1. CrGe2 (space group P6_222): AM05 calculated bandgap energy 0.20 eV
2. LaNiO3 (space group Imma), -1.5% biaxial strain in the (001) plane: r2SCAN length of lattice vector a 5.298 angstrom, cell length b 7.464 angstrom, lattice parameter c 5.537 angstrom, density 7.450 g/cm^3, mean distance to the closest neighbouring atom 2.016 angstrom, shortest Ni–neighbor distance in the first coordination shell 1.894 angstrom [expt.: unstrained LaNiO3 (rhombohedral, R-3c): density = 7.219 g/cm³]
3. AsPdSbSrZn (space group P4/nmm): r2SCAN+SOC V/N 22.3 A^3/atom
4. Au4Ca5Cd (space group P4/mmm): rSCAN (remark: doubtful) density of electronic states g(E) within roughly 0.2 eV on either side of the Fermi level 0.636 states/eV per atom
5. Cs3KO6Rb2 (space group Imm2): N12 average electron effective mass 0.67 m₀
6. Cd4MnPd5 (space group P4/mmm): MS-B86bl (remark: not the ground state) density of electronic states g(E) within roughly 0.2 eV on either side of the Fermi level 0.284 states/eV per atom, spin polarisation of the electronic states near the Fermi level -6.89 %, largest atomic spin magnetic moment 4.089 Bohr magnetons
7. CaScSb2 (space group I4/mmm), +2.4% biaxial strain in the (001) plane: LDA density of electronic states g(E) within roughly 0.2 eV on either side of the Fermi level 0.695 states/eV per atom, mean in-plane normal stress in the tension-positive convention 2.172 GPa
8. Se2Te2TiZr (space group P-3m1): r2SCAN+rVV10 V/N 26.1 A^3/atom